First-principles data

1. La8PtAu2 in C2/m, (110) surface, 5.0 Å film: HSE12s electron work function 2.66 eV
2. Ta2AlC MAX phase in P63/mmc, (11-20) surface, 4.6 Å film: hybrid DFT (HSE06) electron work function 3.88 eV
3. FeCoNi4 in Pmm2, (110) surface, 6.0 Å film: r²SCAN+rVV10 electron work function 5.05 eV
4. Zr5Ru4Ni in P4/mmm, (110) surface, 9.1 Å film: DFT (r2SCAN) electron work function 4.18 eV
5. Pt4Si in P4/nmm, (100) surface, 7.9 Å film: DFT (r2SCAN) electron work function 5.30 eV
6. Fe4IrAl5, thin (110)-oriented layer, about 8 Å thick, with In for the outermost Al: HSE12 (remark: doubtful) electron work function 4.13 eV
7. ScZr2N3 in P-3m1, (10-10) surface, 5.5 Å film: r²SCAN+SOC electron work function 3.99 eV
8. WRh2Co in Ama2, (100) surface, 8.5 Å film: DFT-PBEsol electron work function 5.31 eV
9. Cr2TaNbC4 in R-3m, (11-20) surface, 7.7 Å film: DFT (r2SCAN) electron work function 4.39 eV
10. Ni3Ge, thin (100)-oriented layer, about 9 Å thick, with Pd for the outermost Ni: DFT-PBEsol electron work function 4.97 eV
11. Ca2MgRh3, (10-10) film, about 10 Å thick (on the ordered crystal's own axes): hybrid DFT (HSE06) electron work function 2.94 eV
12. Nb2W2Mo3 in C2/m, (001) surface, 21.1 Å film: DFT (r2SCAN) electron work function 3.78 eV
13. HfTaC2 in P4/nmm, (110) surface, 6.8 Å film: DFT (r2SCAN) electron work function 3.41 eV
14. Y2Pd2In in P4/mbm, (100) surface, 7.7 Å film: DFT-PBEsol electron work function 3.21 eV
15. IrPtNi3Al5 in P4mm, (110) surface, 8.2 Å film: DFT-PBEsol electron work function 4.87 eV
16. Pt2PdTe6 in P-31m, (11-20) surface, 10.5 Å film: DFT (r2SCAN) (remark: doubtful: the cell, or its vacuum, may be too small for this result) electron work function 5.01 eV
17. Ti5TaCo6 in Cmmm, (010) surface, 18.8 Å film: r²SCAN+rVV10 (remark: doubtful) electron work function 4.26 eV
18. IrAl3 in P63/mmc, (0001) surface, 15.5 Å film: rMS-RPBEl electron work function 3.77 eV
19. Ta4NbW5 in P4/mmm, (110) surface, 9.1 Å film: r²SCAN+SOC electron work function 4.82 eV
20. Fe3Al2B2 in Cmmm, (110) surface, 11.4 Å film: hybrid DFT (HSE06) (remark: doubtful) electron work function 4.51 eV
21. Zr2WVC4, thin (11-20)-oriented layer, about 8 Å thick, with Hf for the outermost Zr: hybrid DFT (HSE06) electron work function 3.67 eV
22. Li4CuNCl2 in Immm, (100) surface, 9.0 Å film: DFT (LDA) electron work function 3.29 eV
23. Ti2W in I4/mmm, (110) surface, 6.8 Å film: r²SCAN+SOC electron work function 4.63 eV
24. TiNi2Al5, (100) film, about 8 Å thick (on the ordered crystal's own axes): DFT (r2SCAN) electron work function 4.56 eV